Computed values

Al6As8In2MgTe (Cmc2_1, No. 36) | r2SCAN | compression modulus: 66 GPa
CaHf2O7Si (Cmcm, No. 63) | HSEsol | computed direct band gap: 6.07 eV | computed band gap with SOC: 5.90 eV | theoretical density: 7.68 g/cc | E_hull (compound itself excluded from the hull): 35 meV atom⁻¹
Al22GaGdGe6O48 (P1, No. 1) | r2SCAN | compression modulus: 189 GPa
Y6Hf5N9 (R-3m) | r2SCAN | formation enthalpy: -1.76 eV atom⁻¹
tin vanadium oxide SnV2O6 (C2/m, No. 12) | r2SCAN | formation enthalpy: -2.23 eV atom⁻¹
Al3In3S8Si (C2, No. 5) | r²SCAN+rVV10 | shear modulus: 16 GPa | Young's modulus: 41 GPa
B2EuO6Sn (R-3, No. 148) | r2SCAN | volume: 11.9 Å³ per atom
samarium titanium oxide SmTiO3 (Pnma, No. 62), (100) surface | learned potential, on a structure that it relaxed and DFT didn't | MLIP adsorption energy of N (MLIP-relaxed structure, no DFT relaxation): -0.88 eV